DFT results

We ran DFT-PBEsol on La₂CoIr₅Rh₄ [Immm] (remark: doubtful: the cell and its end members may not have kept one structure) and found that its energy of mixing from LaIr3Rh2 and LaCo3Rh2 in the P6/mmm structure is -7.534 meV/atom.